DFT results

We ran PBEsol on r²SCAN+rVV10 geometries on a substrate-free HfO2 film with a thickness of 6 cation layers, cut parallel to the (001) plane of the polar Pca21 crystal (polar direction c, 1×2 lateral cell, positive face capped with 2 OH⁻ and negative face with 2 H⁺, 2 Al atoms on the Hf sublattice and 1 vacant O site per 52 Å² cell, dopants confined to the outermost cation layer of the negative-polarity face) (remark: not checked against measurements) and found that its solution energy (taking up corundum and giving off monoclinic HfO2) is -0.006 eV per Al.